* BaSr2NiS4 in C2/c: DFT-HSE06 (remark: not the ground state) ΔHf -1.8 eV/atom
* hexagonal alumina in P63/mmc: DFT-HSE06 computed minimum direct energy gap 6.187 eV [experimental value: Al2O3 (α (sapphire), R-3c): band gap 8.8 eV]